Calculated properties

C17H14Cl2O3 (P-1); r2SCAN+rVV10 shifted to the HSE06 gap; refractive index at long wavelengths: 1.93; electronic permittivity: 3.71; refractive index at 589 nm: 2.12; birefringence at long wavelengths: 0.633; birefringence at 589 nm: 1.009; onset of direct absorption at 1 per μm: 2.74 eV
CsPb(CO3)F (P-6m2); r2SCAN shifted to the HSE06 gap+SOC; refractive index at long wavelengths: 1.82; electronic permittivity: 3.30; refractive index at 589 nm: 1.87; birefringence at long wavelengths: 0.128; birefringence at 589 nm: 0.139; Abbe number: 23
BaAu(HF2)F4 (P-1); r2SCAN shifted to the HSE06 gap; refractive index at long wavelengths: 1.58; electronic permittivity: 2.49; refractive index at 589 nm: 1.59; birefringence at long wavelengths: 0.181; birefringence at 589 nm: 0.195; Abbe number: 52
Rb2PuI6 (P-1); r2SCAN+rVV10 shifted to the HSE06 gap; refractive index at long wavelengths: 2.14; electronic permittivity: 4.57; refractive index at 589 nm: 2.09; birefringence at long wavelengths: 0.132; birefringence at 589 nm: 0.666; onset of direct absorption at 1 per μm: 1.52 eV
Cs3NpS4 (Cmmm); r2SCAN+rVV10 shifted to the HSE06 gap; refractive index at long wavelengths: 2.25; electronic permittivity: 5.06; refractive index at 589 nm: 2.16; birefringence at long wavelengths: 0.280; birefringence at 589 nm: 1.295; onset of direct absorption at 1 per μm: 1.70 eV
C11H8F7N2O3PS (Pc); r2SCAN+rVV10 shifted to the HSE06 gap; refractive index at long wavelengths: 1.67; electronic permittivity: 2.80; refractive index at 589 nm: 1.71; birefringence at long wavelengths: 0.222; birefringence at 589 nm: 0.250; Abbe number: 25
Na2TlCrBr6 (R3); r2SCAN+U+rVV10 shifted to the HSE06 gap; refractive index at long wavelengths: 1.99; electronic permittivity: 3.96; refractive index at 589 nm: 2.13; birefringence at long wavelengths: 0.008; birefringence at 589 nm: 0.018; onset of direct absorption at 1 per μm: 2.55 eV
K2ZrGeS5 (Cmc21); r2SCAN+rVV10 shifted to the HSE06 gap; refractive index at long wavelengths: 2.25; electronic permittivity: 5.08; refractive index at 589 nm: 2.39; birefringence at long wavelengths: 0.111; birefringence at 589 nm: 0.115; onset of direct absorption at 1 per μm: 1.95 eV
Na2TeO3 (P21/c); r2SCAN shifted to the HSE06 gap; refractive index at long wavelengths: 1.86; electronic permittivity: 3.45; refractive index at 589 nm: 1.91; birefringence at long wavelengths: 0.134; birefringence at 589 nm: 0.151; Abbe number: 24
Ba2InO3I (P4/nmm); r2SCAN+rVV10 shifted to the HSE06 gap; refractive index at long wavelengths: 2.04; electronic permittivity: 4.17; refractive index at 589 nm: 2.11; birefringence at long wavelengths: 0.028; birefringence at 589 nm: 0.042; Abbe number: 20
Ag4(SO4)Te (P213); r2SCAN shifted to the HSE06 gap; refractive index at long wavelengths: 2.48; electronic permittivity: 6.16; refractive index at 589 nm: 2.87; onset of direct absorption at 1 per μm: 1.95 eV; calculated onset above band gap: 0.13 eV; onset of direct absorption at 10 per μm: 2.63 eV
CaFeO2Br (C2/m); r2SCAN+U shifted to the HSE06 gap; refractive index at long wavelengths: 1.94; electronic permittivity: 3.75; refractive index at 589 nm: 1.99; birefringence at long wavelengths: 0.101; birefringence at 589 nm: 0.122; Abbe number: 21
BaCd(SeO4)2 (R-3); r2SCAN shifted to the HSE06 gap; refractive index at long wavelengths: 1.77; electronic permittivity: 3.15; refractive index at 589 nm: 1.80; birefringence at long wavelengths: 0.030; birefringence at 589 nm: 0.032; Abbe number: 50
ordered Hg0.8Cd0.2F2 (I4/m); r2SCAN shifted to the HSE06 gap; refractive index at long wavelengths: 1.73; electronic permittivity: 3.01; refractive index at 589 nm: 1.77; birefringence at long wavelengths: 0.000; birefringence at 589 nm: 0.000; Abbe number: 32
Rb3SbSe4 (Pnma); r2SCAN+rVV10 shifted to the HSE06 gap; refractive index at long wavelengths: 2.14; electronic permittivity: 4.58; refractive index at 589 nm: 2.33; birefringence at long wavelengths: 0.091; birefringence at 589 nm: 0.180; onset of direct absorption at 1 per μm: 2.63 eV
Sb6O7(SO4)2 (Ccc2); r2SCAN shifted to the HSE06 gap; refractive index at long wavelengths: 2.01; electronic permittivity: 4.03; refractive index at 589 nm: 2.06; birefringence at long wavelengths: 0.049; birefringence at 589 nm: 0.055; Abbe number: 27
SrB2S4 (I4/m); r2SCAN shifted to the HSE06 gap; refractive index at long wavelengths: 2.20; electronic permittivity: 4.86; refractive index at 589 nm: 2.28; birefringence at long wavelengths: 0.147; birefringence at 589 nm: 0.165; Abbe number: 23
KSrAs (Pnma); r2SCAN+rVV10 shifted to the HSE06 gap; refractive index at long wavelengths: 2.44; electronic permittivity: 5.97; refractive index at 589 nm: 2.85; birefringence at long wavelengths: 0.050; birefringence at 589 nm: 0.241; onset of direct absorption at 1 per μm: 2.16 eV
C10H11ClN2O2S (P-1); r2SCAN+rVV10 shifted to the HSE06 gap; refractive index at long wavelengths: 1.80; electronic permittivity: 3.24; refractive index at 589 nm: 1.86; birefringence at long wavelengths: 0.402; birefringence at 589 nm: 0.471; Abbe number: 17
VAs3O9 (Cc); r2SCAN+U shifted to the HSE06 gap; refractive index at long wavelengths: 1.78; electronic permittivity: 3.16; refractive index at 589 nm: 1.81; birefringence at long wavelengths: 0.035; birefringence at 589 nm: 0.037; Abbe number: 34
K2CaSi2O5(CO3) (P6322); r2SCAN shifted to the HSE06 gap; refractive index at long wavelengths: 1.56; electronic permittivity: 2.43; refractive index at 589 nm: 1.57; birefringence at long wavelengths: 0.042; birefringence at 589 nm: 0.044; Abbe number: 73
CaAg2HgBr6 (R3); r2SCAN+rVV10 shifted to the HSE06 gap; refractive index at long wavelengths: 2.09; electronic permittivity: 4.35; refractive index at 589 nm: 2.21; birefringence at long wavelengths: 0.009; birefringence at 589 nm: 0.011; onset of direct absorption at 1 per μm: 2.63 eV
Na2Zn2Si2O7 (Ama2); r2SCAN shifted to the HSE06 gap; refractive index at long wavelengths: 1.61; electronic permittivity: 2.61; refractive index at 589 nm: 1.63; birefringence at long wavelengths: 0.025; birefringence at 589 nm: 0.026; Abbe number: 58
Ag4TeSe2 (P1); r2SCAN shifted to the HSE06 gap; refractive index at long wavelengths: 3.60; electronic permittivity: 12.9; refractive index at 589 nm: 3.60; birefringence at long wavelengths: 1.160; birefringence at 589 nm: 0.496; onset of direct absorption at 1 per μm: 1.14 eV
Cs2Pt3Po4 (Fmmm); r2SCAN+rVV10 shifted to the HSE06 gap; refractive index at long wavelengths: 3.26; electronic permittivity: 10.6; refractive index at 589 nm: 4.20; birefringence at long wavelengths: 0.252; birefringence at 589 nm: 0.624; onset of direct absorption at 1 per μm: 1.17 eV
BaMnSi2S6 (C2/c); r2SCAN shifted to the HSE06 gap; refractive index at long wavelengths: 2.30; electronic permittivity: 5.29; refractive index at 589 nm: 2.40; birefringence at long wavelengths: 0.056; birefringence at 589 nm: 0.069; Abbe number: 17
Cs2TlCd2F7 (I4/mmm); r2SCAN shifted to the HSE06 gap; refractive index at long wavelengths: 1.62; electronic permittivity: 2.63; refractive index at 589 nm: 1.64; birefringence at long wavelengths: 0.002; birefringence at 589 nm: 0.002; Abbe number: 49
langasite-type Ba3Ga3NbSi2O14; r2SCAN shifted to the HSE06 gap; refractive index at long wavelengths: 1.81; electronic permittivity: 3.26; refractive index at 589 nm: 1.83; birefringence at long wavelengths: 0.037; birefringence at 589 nm: 0.042; Abbe number: 42
Sr2CaMgSe4 (P2/m); r2SCAN+rVV10 shifted to the HSE06 gap; refractive index at long wavelengths: 2.26; electronic permittivity: 5.12; refractive index at 589 nm: 2.38; birefringence at long wavelengths: 0.007; birefringence at 589 nm: 0.010; Abbe number: 15
La2ScAlO6 (P21/c); r2SCAN shifted to the HSE06 gap; refractive index at long wavelengths: 2.05; electronic permittivity: 4.20; refractive index at 589 nm: 2.09; birefringence at long wavelengths: 0.032; birefringence at 589 nm: 0.034; Abbe number: 42
ZnGaAlTeSe3 (P1); r2SCAN+rVV10 shifted to the HSE06 gap; refractive index at long wavelengths: 2.59; electronic permittivity: 6.73; refractive index at 589 nm: 2.80; birefringence at long wavelengths: 0.033; birefringence at 589 nm: 0.062; onset of direct absorption at 1 per μm: 2.78 eV
C2H9ClFeN3O3S (P-1); r2SCAN+rVV10 shifted to the HSE06 gap; refractive index at long wavelengths: 2.06; electronic permittivity: 4.23; refractive index at 589 nm: 2.26; birefringence at long wavelengths: 0.490; birefringence at 589 nm: 0.721; onset of direct absorption at 1 per μm: 2.58 eV